crystal & symmetry & case & experiment & functional & remark & result \\
\hline
ordered In$_{0.625}$Ga$_{0.125}$Al$_{0.25}$N & Cm & -3.6% (001) biaxial strain & - & DFT (PBEsol) & - & hole mass (harmonic mean over directions) 0.279 m_e; energy relative to the unstrained cell 30.23 meV/atom; mean in-plane stress, positive in tension -10.07 GPa \\
SnSi3O8 & Fmm2 & - & - & DFT-LDA & doubtful & hole mass (harmonic mean over directions) 1.957 m_e \\
BaPb$_3$Al$_2$Nb$_2$O$_{12}$ & I4mm & - & - & RPBE & doubtful & hole mass (harmonic mean over directions) 0.932 m_e \\
ordered Ba$_{0.5}$Sr$_{0.5}$TiO$_3$ & Fm-3m & - & - & r2SCAN meta-GGA & - & hole mass (harmonic mean over directions) 1.170 m_e \\
Ga$_5$AlAs$_6$ & P-4m2 & at 6 GPa & - & r2SCAN meta-GGA & - & hole mass (harmonic mean over directions) 0.177 m_e \\
PbZn$_4$S$_5$ & R3m & - & - & DFT (PBE) & - & hole mass (harmonic mean over directions) 0.563 m_e \\
MgZn$_5$O$_6$ & R3 & - & - & vdW-DF-cx & - & hole mass (harmonic mean over directions) 0.582 m_e \\
MgAg$_2$SiS$_4$ & P1 & - & - & optB88-vdW & - & hole mass (harmonic mean over directions) 0.643 m_e \\
Hf3ZrSe8 & C2/m & +2% biaxial strain in the (100) plane, other dimensions held & - & r2SCAN+D3(BJ) & - & hole mass (harmonic mean over directions) 0.589 m_e; energy relative to the unstrained cell 8.800 meV/atom; mean in-plane stress, positive in tension 2.761 GPa \\
ordered Sc$_{0.5}$In$_{0.5}$N & Pmmm & - & - & r2SCAN meta-GGA & doubtful & hole mass (harmonic mean over directions) 0.555 m_e \\
Ge3Si7 & R3m & +1.6% biaxial strain in the (010) plane & - & GFN1-xTB (tight binding) & - & hole mass (harmonic mean over directions) 0.216 m_e; energy relative to the unstrained cell 5.541 meV/atom; mean in-plane stress, positive in tension 2.426 GPa \\
Rb$_5$NaSe$_3$ & P-62m & - & - & DFT (PBE) & doubtful & hole mass (harmonic mean over directions) 0.775 m_e \\
cubic perovskite calcium zirconate & - & - & - & r2SCAN meta-GGA & doubtful & hole mass (harmonic mean over directions) 1.289 m_e \\
ZrPtS$_4$ & P2/m & - & - & WC & - & hole mass (harmonic mean over directions) 0.563 m_e \\
Al$_2$CaS$_4$ & Fd-3m & - & - & DFT (PBEsol) & - & hole mass (harmonic mean over directions) 1.832 m_e \\
Al$_3$PAs$_2$ & Imm2 & - & - & DFT (PBEsol) & - & hole mass (harmonic mean over directions) 0.271 m_e; shear modulus (Hill average) 41.47 GPa; Young's modulus (Hill average) 105.5 GPa; Poisson's ratio (Hill average) 0.272; Vickers hardness (empirical estimate) 6.262 GPa \\
Y7AlN8 & Cm & - & - & r2SCAN meta-GGA & - & hole mass (harmonic mean over directions) 0.488 m_e \\
calcium magnesium nitride (CaMg$_2$N$_2$) & P-3m1 & - & - & r2SCAN meta-GGA & - & hole mass (harmonic mean over directions) 0.585 m_e; shear modulus (Hill average) 83.66 GPa; Young's modulus (Hill average) 201.0 GPa; elastic constant C11 232.1 GPa; elastic constant C12 64.83 GPa \\
tin disulfide (SnS$_2$) & Fd-3m & +0.75% (001) biaxial strain & - & DFT (PBE) & doubtful & hole mass (harmonic mean over directions) 1.029 m_e \\
In5AlP6 & Cm & - & - & r2SCAN meta-GGA & - & hole mass (harmonic mean over directions) 0.212 m_e \\
Ba$_2$LaAg$_5$S$_6$ & C2/m & - & - & MS2 & - & hole mass (harmonic mean over directions) 0.863 m_e \\
ordered HfSn$_{0.5}$Si$_{0.5}$O$_4$ & I-4m2 & - & - & DFT (PBE) & - & hole mass (harmonic mean over directions) 3.099 m_e; elastic constant C11 30.76 GPa; elastic constant C12 391.9 GPa; elastic constant C13 128.8 GPa; elastic constant C33 412.1 GPa \\
Li6TeO6 & R-3 & +1.2% biaxial strain in the (0001) plane & - & DFT (PBEsol) & doubtful & hole mass (harmonic mean over directions) 6.243 m_e \\
ordered Mg$_{0.2}$Zn$_{0.8}$O & Imm2 & uniaxial strain ε = +2.4% along [010] & - & DFT (PBEsol) & doubtful & hole mass (harmonic mean over directions) 0.576 m_e \\
Al$_6$PAs$_3$Sb$_2$ & Cm & at 8 GPa & - & DFT (PBE) & - & hole mass (harmonic mean over directions) 0.341 m_e \\
SrPbCd$_4$O$_6$ & Cmmm & - & - & r2SCAN+rVV10 & - & hole mass (harmonic mean over directions) 0.784 m_e \\
KAuS & Cmcm & -2.4% strain along [001], no Poisson relaxation & - & AM05 & - & hole mass (harmonic mean over directions) 0.863 m_e \\
zinc blende indium phosphide & F-43m & uniaxial strain ε = -0.75% along [110] & unstrained InP (zincblende, F-43m): hole mass 0.6 m_e & GLLB-SC & - & hole mass (harmonic mean over directions) 0.175 m_e \\
ordered Hf$_{0.5}$Zr$_{0.5}$GeO$_4$ & C2/m & uniaxial strain ε = +0.5% along [010] & - & r2SCAN meta-GGA & - & hole mass (harmonic mean over directions) 1.706 m_e \\
BeLa$_2$Sb$_2$Te & P-6m2 & at 1.5 GPa & - & DFT (PBE) & - & hole mass (harmonic mean over directions) 0.436 m_e \\
ordered Mg$_{0.5}$Zn$_{0.5}$O & Pm & -2% (010) biaxial strain & - & DFT (PBE) & - & hole mass (harmonic mean over directions) 0.965 m_e; energy relative to the unstrained cell 5.402 meV/atom; mean in-plane stress, positive in tension -3.215 GPa \\
magnesium iodide (MgI$_2$) & - & two-dimensional (2D) nanosheet & - & PBE+D3(BJ) & - & hole mass (harmonic mean over directions) 0.831 m_e \\